an As vacancy near the interface of Al2O3 on cation-terminated In0.5Ga0.5As(001), 4.8 Å into the In0.5Ga0.5As from interface 2, the lower cation-terminated (001) face of In0.5Ga0.5As against Al2O3, at a site bonded to 2 Ga + 2 In by HISS (remark: one site in one model; one charge is only metastable; the defect moves or rebonds away from this site; includes a wider rearrangement of the stack; not converged with the cell's size; the same calculation in HSE06 missed its lab check) → thermodynamic charge transition level ε(-2/-3) referenced to the In0.5Ga0.5As valence band maximum 1.15 eV